{"formula": "Fe2ScTa", "sg": "No. 225", "case": "Al at the Fe position, 1/16 substitution", "xc": "PBEsol", "remark": "doubtful", "spin polarisation near the Fermi level [%]": 1.69}